Calculated properties

[r2SCAN] tetragonal CuMnS2 [I-42d]: volume = 18.9 Å³ per atom
[r2SCAN] cubic Zr4As3 (110) [I-43d]: surface energy = 1.62 J/m²
[r2SCAN+rVV10] cubic Ba2MgMoO6 (110) [Fm-3m]: ionization potential = 5.64 eV
[a learned potential, on a structure that the potential relaxed and DFT didn't] tetragonal Pb2GeO4 [P42/mbc]: volume by a learned potential, on a structure that it relaxed and DFT didn't = 15.08 Å³ per atom, formation energy by a learned potential, on a structure that it relaxed and DFT didn't = -1.500 eV per atom, energy above rivals by a learned potential, on a structure that it relaxed and DFT didn't = 31 meV per atom
[HSE06] tetragonal ThNiBN [P4/nmm]: calculated band gap = 0.00 eV
[r2SCAN] MgRhSn2 [C2/m]: volume = 21.8 Å³ per atom
[mBJ] monoclinic Ti5Fe2Ru8Sn2Si3 [C2/m]: calculated excess of the least direct gap over the band gap in mBJ = 0.11 eV
[r2SCAN] orthorhombic NiRh2Bi6 (010) [Pnnm], spin-unpolarized: surface energy = 0.76 J/m²
[r2SCAN+U+rVV10] Co2TiSi4O12 [P-1] (remark: the magnetic order is undecided): net moment = 0.32 μB per atom
[r2SCAN] monoclinic BeCN2 [P21/c]: net moment = 0.00 μB per atom
[r2SCAN] Pt2Ga3Al [Pn-3m]: calculated band gap = 0.00 eV
[r2SCAN+rVV10] tetragonal GaSn2Bi [I-42d]: bulk modulus = 44 GPa
[r2SCAN] orthorhombic RbCuZrS3 [Pnma]: volume = 23.6 Å³ per atom
[r2SCAN] rhombohedral LuAl(BO3)2 [R-3]: volume = 9.5 Å³ per atom
[HSEsol] monoclinic Li3CaMgPN4 [P21/m]: energy of formation = -0.94 eV per atom
[NEVPT2] calcite-type GaBO3 [R-3c]: energy of Cr³⁺'s ⁴T2 band = 2.11 eV, energy of Cr³⁺'s ⁴T1(F) band = 3.13 eV
[r2SCAN] monoclinic K3Er2IrS6 [C2/m]: volume = 23.4 Å³ per atom
[r2SCAN+rVV10] rhombohedral NiNb3F18 [R-3]: density = 3.96 g/cm³, energy above competing phases = 24 meV/atom, cohesive energy = 4.96 eV/atom
[r2SCAN+rVV10] orthorhombic MgGa2Se4 [Pnnm]: energy of formation = -0.87 eV per atom
[HSE06] InAlS2 [I4/mcm]: energy of formation = -0.88 eV per atom
[r2SCAN] orthorhombic NaRhSi [Pnma]: net moment = 0.00 μB per atom
[r2SCAN] hexagonal DyGaO3 [P63cm]: volume = 12.3 Å³ per atom
[HSE06] Mg11Ga18S36 [P1]: energy above competing phases = 39 meV/atom
[r2SCAN] Ca3BN3 [P4/mmm], (110) surface: ionization potential = 2.76 eV